Relaxed structures from a DFT study of interstitial H at the Te core of the 30° Shockley partial in CdTe (F-43m)

They can include metastable forms and reference structures, such as a clean host or a free molecule. Learned potentials proposed many of the starting structures, and made any amorphous part.

The defect in the dipole's cell (Cd288HTe288, charge +1), relaxed in r2SCAN:
577
Lattice="24.8616 -22.7179 1.0841 23.4425 22.7179 -1.3517 0 0 18.5481" pbc="T T T"
Te 14.404 10.845 -0.652
Cd 33.182 11.864 -0.678
Te 30.522 10.885 -0.559
Te 19.832 7.081 -0.474
Te 27.891 7.086 -0.454
Cd 30.547 8.058 -0.532
Te 22.484 10.857 -0.485
Cd 17.091 11.776 -0.543
Cd 25.161 11.807 -0.49
Te 17.119 14.635 -0.547
Te 25.171 14.646 -0.469
Cd 19.812 15.564 -0.473
Cd 27.847 15.61 -0.516
Cd 27.963 4.255 -0.354
Cd 22.51 8.015 -0.44
Te 19.874 18.414 -0.395
Te 27.892 18.447 -0.438
Cd 22.569 19.377 -0.379
Te 30.875 -0.512 -0.125
Cd 17.558 0.487 -0.087
Cd 25.518 0.468 -0.131
Cd 33.485 0.514 -0.127
Te 20.359 -4.251 0.124
Te 28.422 -4.267 0.071
Cd 31.101 -3.352 0.113
Cd 23.023 -3.31 0.06
Te 33.911 -8.04 0.245
Te 36.615 -4.209 0.206
Te 17.764 -8.028 0.334
Cd 36.594 -7.093 0.328
Cd 15.021 -3.343 0.26
Cd 12.404 -7.075 0.579
Te 12.364 -4.251 0.65
Cd 39.324 -3.382 0.605
Te 9.732 -8.034 0.712
Cd 7.13 -3.307 0.828
Te 47.586 -0.496 0.848
Te 39.588 -0.504 0.902
Cd 44.94 0.473 0.91
Te 7.283 -0.463 0.961
Cd 4.627 0.496 1.06
Te 4.889 3.327 1.323
Cd 39.955 4.376 1.317
Cd 7.597 4.265 1.351
Te 39.934 7.178 1.395
Te 7.657 7.112 1.453
Cd 37.23 0.759 1.566
Te 37.254 3.513 1.635
Cd 10.363 8.007 1.595
Cd 34.541 8.13 1.621
Te 34.535 10.941 1.631
Te 13.148 3.251 1.689
Cd 13.067 11.803 1.658
Cd 15.826 4.217 1.84
Te 15.776 7.07 1.76
Te 31.904 7.115 1.783
Cd 18.461 8 1.837
Te 18.447 10.852 1.781
Te 26.506 10.865 1.827
Cd 21.131 11.787 1.831
Cd 29.174 11.828 1.765
Te 21.153 14.634 1.845
Te 29.175 14.659 1.795
Cd 31.938 4.294 1.869
Te 23.867 7.082 1.885
Cd 26.536 8.03 1.864
Cd 23.836 15.586 1.853
Te 23.892 18.428 1.931
Cd 26.575 19.405 1.892
Te 21.282 3.305 1.963
Te 29.313 3.29 1.971
Cd 23.95 4.244 1.983
Te 26.871 -0.493 2.197
Te 34.868 -0.503 2.202
Cd 13.596 0.449 2.164
Cd 21.515 0.476 2.185
Cd 29.52 0.465 2.178
Te 18.862 -0.471 2.252
Cd 24.404 -18.444 2.44
Te 24.38 -4.256 2.384
Te 32.493 -4.269 2.446
Cd 19.007 -3.303 2.437
Cd 27.052 -3.327 2.379
Te 21.718 -19.418 2.509
Te 24.474 -15.608 2.526
Cd 27.16 -14.658 2.505
Te 27.179 -11.816 2.526
Cd 29.866 -10.889 2.549
Te 21.784 -8.026 2.536
Te 29.851 -8.04 2.5
Cd 24.458 -7.091 2.485
Cd 35.182 -3.372 2.489
Cd 19.178 -14.613 2.615
Te 35.243 -11.851 2.64
Cd 21.827 -10.855 2.564
Cd 32.538 -7.131 2.558
Te 16.355 -4.262 2.588
Te 19.149 -11.795 2.655
Te 37.941 -8.044 2.663
Cd 16.419 -7.083 2.657
Cd 13.771 -10.845 2.825
Te 13.75 -8.027 2.876
Cd 40.639 -7.149 2.854
Te 40.692 -4.283 2.923
Cd 8.404 -7.094 3.046
Cd 43.407 -3.363 3.009
Cd 11.084 -3.274 3.035
Te 8.423 -4.269 3.134
Te 43.589 -0.514 3.216
Cd 40.978 0.515 3.225
Te 11.165 -0.471 3.313
Cd 8.563 0.571 3.296
Te 3.284 -0.472 3.371
Cd 0.63 0.482 3.435
Te 41.188 3.317 3.618
Te 8.952 3.366 3.683
Cd 38.592 8.115 3.724
Cd 11.708 4.217 3.941
Te 11.702 7.071 3.93
Te 35.906 7.212 3.928
Cd 35.858 4.417 3.966
Te 14.406 10.843 3.988
Cd 33.179 11.863 3.961
Cd 14.402 7.975 4.075
Cd 30.546 8.057 4.104
Te 30.52 10.883 4.078
Cd 17.092 11.774 4.097
Cd 25.156 11.804 4.147
Te 17.119 14.633 4.091
Cd 27.843 15.609 4.122
Te 17.228 3.297 4.186
Te 33.288 3.318 4.194
Te 19.823 7.08 4.168
Te 27.89 7.085 4.183
Cd 22.502 8.013 4.199
Te 22.479 10.855 4.153
Te 25.167 14.643 4.168
Cd 19.812 15.562 4.165
Te 19.872 18.413 4.242
Te 27.883 18.443 4.2
Te 25.31 3.296 4.312
Cd 19.903 4.239 4.268
Cd 27.963 4.254 4.283
Cd 22.566 19.377 4.255
Te 22.866 -0.48 4.513
Te 30.875 -0.513 4.51
Cd 25.52 0.467 4.504
Cd 33.484 0.514 4.509
Te 14.914 -0.484 4.559
Cd 17.548 0.492 4.593
Cd 28.416 -18.446 4.733
Te 28.421 -4.268 4.707
Cd 23.021 -3.311 4.696
Te 25.719 -19.403 4.751
Cd 20.431 -18.432 4.835
Te 28.493 -15.604 4.82
Cd 23.156 -14.648 4.849
Cd 25.837 -10.875 4.845
Te 25.808 -8.036 4.806
Cd 28.488 -7.112 4.813
Te 20.358 -4.253 4.755
Te 36.615 -4.209 4.844
Cd 31.099 -3.352 4.75
Te 20.474 -15.604 4.925
Cd 31.189 -14.674 4.865
Te 23.156 -11.814 4.879
Te 31.214 -11.823 4.872
Te 33.912 -8.045 4.888
Cd 20.432 -7.081 4.854
Cd 15.019 -3.285 4.92
Cd 17.804 -10.853 4.979
Cd 33.909 -10.912 4.962
Te 17.766 -8.033 4.965
Cd 36.593 -7.093 4.968
Te 15.126 -11.79 5.124
Cd 12.413 -7.101 5.221
Cd 39.324 -3.382 5.243
Te 12.392 -4.29 5.306
Te 9.734 -8.038 5.354
Cd 7.118 -3.295 5.469
Te 39.59 -0.504 5.539
Te 47.583 -0.496 5.474
Cd 44.937 0.473 5.543
Te 7.237 -0.46 5.585
Cd 4.598 0.503 5.713
Cd 12.469 0.308 5.846
Te 4.881 3.331 5.968
Cd 7.6 4.254 6.022
Cd 39.955 4.373 5.952
Te 39.933 7.175 6.028
Te 7.661 7.104 6.105
Cd 37.23 0.756 6.201
Te 13.033 3.165 6.225
Te 37.254 3.511 6.27
Cd 10.375 7.975 6.274
Cd 34.539 8.121 6.257
Te 34.534 10.931 6.266
Cd 13.062 11.798 6.296
Te 15.739 6.977 6.394
Te 31.902 7.109 6.419
Te 18.43 10.816 6.418
Cd 29.169 11.821 6.402
Te 29.168 14.65 6.431
Cd 15.742 4.088 6.474
Cd 31.937 4.289 6.506
Te 23.864 7.077 6.521
Cd 18.411 7.956 6.476
Cd 26.532 8.026 6.5
Te 26.5 10.86 6.463
Cd 21.111 11.766 6.469
Te 21.142 14.616 6.482
Cd 23.824 15.576 6.489
Cd 26.561 19.395 6.528
Te 21.279 3.3 6.598
Te 29.313 3.287 6.608
Cd 23.944 4.241 6.621
Te 23.878 18.419 6.568
Te 26.872 -0.495 6.832
Te 34.868 -0.505 6.839
Cd 21.517 0.471 6.822
Cd 29.521 0.462 6.814
Te 18.874 -0.476 6.904
Te 24.378 -4.258 7.02
Cd 27.049 -3.329 7.015
Te 21.717 -19.417 7.145
Cd 24.403 -18.443 7.075
Cd 27.161 -14.66 7.141
Te 29.85 -8.042 7.138
Cd 24.455 -7.092 7.121
Te 32.492 -4.271 7.083
Cd 35.18 -3.374 7.127
Cd 18.992 -3.306 7.065
Te 24.474 -15.607 7.162
Te 27.177 -11.818 7.164
Cd 21.824 -10.855 7.2
Cd 29.864 -10.891 7.188
Te 21.781 -8.026 7.172
Cd 32.536 -7.132 7.197
Te 16.352 -4.27 7.231
Cd 19.178 -14.615 7.251
Te 35.245 -11.874 7.291
Te 19.147 -11.797 7.29
Te 37.939 -8.049 7.301
Cd 16.42 -7.079 7.286
Cd 13.776 -10.872 7.457
Te 13.763 -8.062 7.507
Cd 40.637 -7.152 7.491
Te 40.691 -4.285 7.561
Cd 43.405 -3.363 7.646
Cd 11.069 -3.243 7.627
Cd 8.396 -7.095 7.684
Te 8.413 -4.278 7.766
Te 43.59 -0.514 7.852
Cd 8.629 0.415 7.908
Cd 40.979 0.516 7.864
Te 3.248 -0.48 8.009
Cd 0.603 0.484 8.072
Te 11.215 -0.516 8.156
Te 8.926 3.266 8.328
Te 41.185 3.318 8.257
Cd 38.594 8.101 8.361
Cd 11.683 4.048 8.552
Cd 35.857 4.411 8.603
Te 11.709 6.952 8.579
Te 35.905 7.205 8.564
Te 14.398 10.816 8.62
Cd 33.174 11.847 8.594
Cd 14.38 7.944 8.692
Cd 30.542 8.048 8.741
Te 30.514 10.872 8.714
Cd 17.081 11.759 8.729
Te 17.113 14.621 8.726
Te 17.198 3.232 8.814
Te 33.287 3.314 8.831
Te 19.81 7.057 8.797
Te 27.887 7.079 8.819
Cd 22.487 7.998 8.831
Te 22.47 10.842 8.788
Cd 25.146 11.794 8.781
Te 25.157 14.633 8.803
Cd 19.805 15.556 8.799
Cd 27.833 15.599 8.754
Te 27.869 18.431 8.835
Te 25.309 3.292 8.948
Cd 19.855 4.208 8.889
Cd 27.961 4.25 8.919
Te 19.867 18.407 8.879
Cd 22.561 19.373 8.894
Te 14.84 -0.553 9.032
Te 22.873 -0.484 9.148
Te 30.874 -0.515 9.148
Cd 25.525 0.464 9.141
Cd 33.484 0.51 9.146
Cd 17.429 0.381 9.23
Te 28.419 -4.269 9.344
Cd 23.017 -3.315 9.333
Te 25.712 -19.403 9.39
Cd 28.409 -18.445 9.374
Te 25.805 -8.036 9.443
Cd 28.485 -7.113 9.45
Te 20.356 -4.255 9.389
Cd 31.097 -3.354 9.387
Cd 20.429 -18.432 9.472
Te 28.49 -15.602 9.46
Cd 31.187 -14.675 9.506
Cd 23.154 -14.649 9.486
Te 23.153 -11.815 9.516
Te 31.212 -11.823 9.512
Cd 25.834 -10.876 9.481
Te 33.911 -8.049 9.526
Cd 20.43 -7.081 9.492
Te 36.614 -4.212 9.481
Te 20.471 -15.604 9.563
Cd 17.803 -10.856 9.615
Cd 33.91 -10.916 9.601
Te 17.766 -8.038 9.599
Cd 36.592 -7.096 9.604
Cd 15.035 -3.26 9.593
Te 15.13 -11.806 9.762
Cd 12.412 -7.14 9.841
Te 12.41 -4.346 9.881
Cd 39.324 -3.383 9.88
Te 9.727 -8.058 9.987
Cd 7.105 -3.304 10.096
Te 47.576 -0.499 10.119
Te 7.182 -0.473 10.207
Te 39.591 -0.505 10.177
Cd 44.932 0.472 10.183
Cd 4.56 0.505 10.342
Te 4.876 3.329 10.608
Cd 7.604 4.239 10.638
Cd 39.954 4.375 10.593
Te 7.663 7.089 10.739
Te 39.93 7.176 10.673
Cd 37.231 0.755 10.841
Te 13.119 3.187 10.916
Te 37.253 3.51 10.909
Cd 10.386 7.944 10.885
Cd 34.537 8.113 10.893
Te 34.532 10.922 10.903
Cd 13.061 11.787 10.925
Te 15.761 7.029 11.027
Cd 29.162 11.809 11.037
Cd 15.793 4.164 11.093
Cd 31.937 4.285 11.143
Te 31.9 7.104 11.056
Cd 18.44 7.978 11.108
Cd 26.527 8.02 11.135
Te 18.437 10.833 11.054
Te 26.493 10.854 11.098
Cd 21.12 11.774 11.104
Te 21.143 14.622 11.118
Te 29.156 14.637 11.065
Cd 23.825 15.578 11.125
Cd 13.412 0.321 11.243
Te 21.271 3.3 11.221
Te 29.311 3.285 11.245
Te 23.858 7.074 11.153
Te 23.878 18.42 11.206
Cd 26.561 19.393 11.162
Cd 23.937 4.238 11.251
Te 18.892 -0.493 11.514
Te 26.872 -0.496 11.472
Te 34.868 -0.505 11.477
Cd 21.529 0.477 11.454
Cd 29.521 0.461 11.453
Cd 24.399 -18.443 11.714
Te 24.377 -4.259 11.657
Te 32.491 -4.271 11.72
Cd 19.012 -3.316 11.713
Cd 27.048 -3.33 11.652
Te 21.713 -19.418 11.783
Te 24.471 -15.607 11.8
Cd 27.158 -14.659 11.779
Te 27.175 -11.817 11.801
Cd 21.822 -10.856 11.838
Cd 29.862 -10.891 11.825
Te 21.779 -8.027 11.811
Te 29.848 -8.041 11.775
Cd 24.453 -7.093 11.759
Cd 32.535 -7.133 11.833
Cd 35.179 -3.374 11.763
Cd 19.175 -14.615 11.889
Te 35.248 -11.899 11.921
Te 19.143 -11.797 11.93
Te 37.938 -8.058 11.936
Cd 16.421 -7.111 11.928
Te 16.374 -4.297 11.871
Cd 13.778 -10.898 12.095
Te 13.766 -8.089 12.136
Cd 40.635 -7.157 12.126
Te 40.69 -4.289 12.197
Cd 11.058 -3.35 12.158
Cd 8.384 -7.122 12.312
Cd 43.404 -3.366 12.284
Te 8.389 -4.306 12.396
Te 43.589 -0.517 12.494
Cd 8.581 0.474 12.476
Cd 40.979 0.514 12.502
Te 11.129 -0.608 12.598
Te 3.244 -0.482 12.655
Cd 0.599 0.483 12.716
Te 41.185 3.317 12.896
Te 8.957 3.284 12.96
Cd 38.592 8.11 13.006
Cd 11.717 4.079 13.189
Cd 35.858 4.413 13.241
Te 11.718 6.97 13.223
Te 35.905 7.208 13.204
Cd 33.174 11.843 13.23
Cd 14.39 7.96 13.329
Te 14.4 10.83 13.257
Te 17.222 3.273 13.449
Te 19.823 7.069 13.435
Cd 30.542 8.046 13.377
Te 22.477 10.85 13.425
Te 30.513 10.871 13.35
Cd 17.085 11.767 13.366
Cd 25.153 11.8 13.419
Te 17.116 14.627 13.364
Te 25.162 14.639 13.44
Cd 19.808 15.559 13.438
Cd 27.838 15.605 13.388
Te 33.288 3.316 13.47
Cd 19.891 4.223 13.527
Te 27.886 7.079 13.455
Cd 22.5 8.007 13.469
Te 19.87 18.41 13.517
Te 27.88 18.44 13.47
Cd 22.565 19.374 13.533
Te 25.306 3.293 13.58
Cd 27.959 4.249 13.555
Te 14.888 -0.519 13.751
Te 22.87 -0.482 13.788
Te 30.874 -0.512 13.787
Cd 17.514 0.442 13.805
Cd 25.523 0.465 13.78
Cd 33.484 0.512 13.784
Te 25.712 -19.404 14.028
Cd 28.408 -18.443 14.01
Te 20.364 -4.259 14.039
Te 28.419 -4.267 13.981
Cd 31.097 -3.351 14.023
Cd 23.025 -3.314 13.972
Cd 20.428 -18.432 14.11
Te 28.489 -15.602 14.096
Cd 31.189 -14.68 14.136
Cd 23.152 -14.648 14.123
Te 31.213 -11.828 14.146
Cd 25.832 -10.874 14.118
Te 25.805 -8.035 14.08
Cd 20.434 -7.086 14.134
Cd 28.484 -7.11 14.085
Te 36.614 -4.214 14.117
Te 20.47 -15.604 14.2
Te 23.152 -11.814 14.153
Cd 33.912 -10.924 14.225
Te 33.912 -8.056 14.158
Te 17.767 -8.041 14.249
Cd 36.592 -7.099 14.237
Cd 15.016 -3.308 14.171
Cd 17.802 -10.861 14.259
Te 15.124 -11.795 14.417
Cd 12.425 -7.171 14.464
Te 12.4 -4.368 14.47
Cd 39.323 -3.385 14.516
Te 9.729 -8.06 14.62
Cd 7.113 -3.288 14.72
Te 7.224 -0.45 14.84
Te 39.589 -0.506 14.814
Te 47.581 -0.499 14.766
Cd 44.935 0.471 14.823
H 10.966 -0.64 14.927
Cd 4.582 0.5 14.971
Te 4.887 3.328 15.241
Cd 39.955 4.375 15.23
Cd 7.611 4.241 15.266
Te 39.932 7.177 15.312
Te 7.664 7.09 15.374
Cd 37.231 0.757 15.478
Te 37.254 3.512 15.547
Cd 10.379 7.963 15.519
Cd 34.539 8.123 15.532
Te 34.533 10.934 15.543
Te 13.156 3.241 15.588
Cd 13.062 11.797 15.563
Cd 15.842 4.211 15.739
Te 15.775 7.063 15.668
Te 31.902 7.111 15.695
Cd 18.46 7.997 15.745
Te 18.446 10.848 15.692
Te 26.499 10.858 15.736
Cd 21.13 11.784 15.742
Cd 29.168 11.812 15.674
Te 29.157 14.642 15.702
Cd 31.937 4.291 15.78
Te 23.865 7.078 15.792
Cd 26.534 8.024 15.773
Te 21.151 14.631 15.756
Cd 23.834 15.584 15.764
Te 23.89 18.426 15.844
Cd 26.573 19.398 15.8
Te 21.281 3.303 15.865
Te 29.311 3.289 15.882
Cd 23.948 4.241 15.89
Te 18.872 -0.477 16.142
Te 26.871 -0.493 16.111
Te 34.869 -0.504 16.114
Cd 13.692 0.481 16.073
Cd 21.522 0.476 16.091
Cd 29.521 0.464 16.091
Te 24.381 -4.257 16.298
Cd 19.012 -3.305 16.349
Cd 27.052 -3.327 16.291
Te 21.714 -19.419 16.42
Cd 24.399 -18.443 16.351
Te 24.47 -15.607 16.436
Cd 27.156 -14.657 16.414
Te 27.175 -11.816 16.436
Te 29.849 -8.039 16.409
Cd 24.457 -7.092 16.398
Te 32.492 -4.269 16.355
Cd 35.181 -3.373 16.399
Cd 19.177 -14.615 16.529
Cd 21.825 -10.857 16.477
Cd 29.861 -10.887 16.455
Te 21.783 -8.027 16.452
Cd 32.536 -7.13 16.462
Te 16.359 -4.273 16.486
Te 35.247 -11.885 16.556
Te 19.147 -11.797 16.571
Te 37.939 -8.05 16.573
Cd 16.415 -7.096 16.564
Cd 13.773 -10.86 16.747
Te 11.096 -0.64 16.677
Te 13.75 -8.043 16.803
Cd 40.637 -7.152 16.763
Te 40.691 -4.285 16.834
Cd 11.089 -3.489 16.808
Cd 8.384 -7.127 16.944
Cd 43.405 -3.364 16.921
Te 8.387 -4.302 17.026
Te 43.589 -0.515 17.131
Cd 40.978 0.514 17.138
Cd 8.522 0.538 17.173
Te 3.274 -0.477 17.294
Cd 0.622 0.483 17.355
Te 41.187 3.317 17.532
Te 8.985 3.314 17.599
Cd 38.592 8.117 17.641
Te 35.906 7.213 17.841
Cd 11.751 4.127 17.873
Cd 35.857 4.418 17.878
Te 11.717 7.005 17.859
Cd 14.396 7.979 17.975
Te 17.235 3.3 18.099
Te 33.288 3.318 18.106
Te 25.31 3.297 18.222
Cd 19.912 4.238 18.173
Te 14.922 -0.517 18.444
Te 22.863 -0.478 18.426
Cd 28.411 -18.444 18.641
Te 25.716 -19.403 18.662
Cd 20.43 -18.433 18.748
Te 28.488 -15.602 18.73
Te 25.809 -8.035 18.718
Cd 28.489 -7.111 18.723
Te 20.474 -15.605 18.838
Cd 31.18 -14.667 18.764
Cd 23.155 -14.649 18.762
Te 23.156 -11.815 18.791
Te 31.211 -11.818 18.778
Cd 25.837 -10.874 18.756
Cd 20.433 -7.081 18.769
Cd 33.907 -10.904 18.856
Cd 17.804 -10.85 18.894
Te 15.126 -11.787 19.05
